1. BiCoK3MgO6 in No. 5: TM (remark: doubtful: it includes the strain energy of another functional's geometry) mixing energy relative to K3Mg2BiO6 and K3Co2BiO6 in the C2/m structure 8.072 meV atom⁻¹